DFT results

[PBEsol] Mg2ScSn (P4/mmm) (remark: without LO-TO splitting): top zone-centre optical mode = 270 cm^-1
[PBEsol] TaVCu6Zn4 (I4/mmm), at 15 GPa (remark: without LO-TO splitting): top zone-centre optical mode = 318 cm^-1
[r2SCAN] VNbP2 (No. 164) (remark: without LO-TO splitting): top zone-centre optical mode = 410 cm^-1
[PBEsol] CsNaSeF6 (P312), +1% biaxial strain in the (0001) plane (remark: without LO-TO splitting): top zone-centre optical mode = 517 cm^-1
[HSEsol] orthorhombic VIr, -0.5% uniaxial strain along [100] (remark: without LO-TO splitting): top zone-centre optical mode = 404 cm^-1
[HISS] VNiIrPt (No. 47) (remark: doubtful; without LO-TO splitting): top zone-centre optical mode = 255 cm^-1
[r2SCAN] CdAlPSe (R3m), on the lattice of ZnAlPSe (remark: without LO-TO splitting): top zone-centre optical mode = 469 cm^-1
[SevenNet-l3i5 (machine-learned potential)] TaVTi4Ga2 (No. 139), -1% biaxial strain in the (001) plane (remark: doubtful: it relaxed to a cell whose proportions differ from the given one's by over 8%; without LO-TO splitting): top zone-centre optical mode = 285 cm^-1